First-principles data

MACE-MPA-0 (machine-learned potential) run on CaAu2As2 (I4/mmm) (remark: doubtful: it relaxed to a cell whose proportions differ from the given one's by over 8%) finished: formation energy = -0.42 eV per atom
HSE06 run on Ge2TeSe (Pm) (remark: doubtful: it includes the strain energy of another functional's geometry) finished: energy of mixing from GeTe and GeSe in the R3m structure = 23.21 meV/atom